Simulation summary

At the HSE06 with spin–orbit coupling level, ZnO/Mg0.1875Zn0.8125O on GaN(0001) (remark: this method failed a lab check: barrier for holes) shows a ΔE_v (ZnO relative to Mg0.1875Zn0.8125O) of 0.137 eV.
According to a dielectric-dependent hybrid with spin–orbit coupling, KTaO3/Sr0.5Pb0.5Hf0.75Ge0.25O3 on KTaO3(001) has a ΔE_v (KTaO3 relative to Sr0.5Pb0.5Hf0.75Ge0.25O3) of -0.965 eV, a calculated band gap of KTaO3 of 3.775 eV and a calculated band gap of Sr0.5Pb0.5Hf0.75Ge0.25O3 of 4.164 eV.
According to a dielectric-dependent hybrid with spin–orbit coupling, the β-Al0.25In0.5Ga1.25O3/β-Ga2O3 heterojunction on β-Ga2O3(010) (remark: this method failed a lab check: barrier for holes) has a ΔE_v (β-Al0.25In0.5Ga1.25O3 relative to β-Ga2O3) of 0.153 eV.
According to a dielectric-dependent hybrid with spin–orbit coupling, the β-Al0.75In0.5Ga0.75O3/β-Ga2O3 heterojunction on β-Ga2O3(010) (remark: this method failed a lab check: barrier for holes) has a ΔE_v (β-Al0.75In0.5Ga0.75O3 relative to β-Ga2O3) of 0.054 eV.